Calculations on tin at the germanium position (Sn_{Ge}) in monoclinic HgAg2GeSSe3 (Cm, monoclinic) (1 in 4) with HSE06 yield a theoretical widest gap near the Fermi level of 0.686 eV and a theoretical gap between filled and empty levels of 0.686 eV.
With HSE06@PBE, we obtain for trigonal ZnCd2S2Se (P3m1, trigonal) a theoretical widest gap near the Fermi level of 1.513 eV and a theoretical gap between filled and empty levels of 1.513 eV.